Simulation summary

crystal  functional  remark  φBp [eV]
hexagonal NbN(10-11)/hexagonal PbI2(0001) [4H polytype] Schottky contact  r2SCAN+rVV10 with HSE06 band edges  this method failed a lab check: a barrier's change between two metals on one substrate  1.73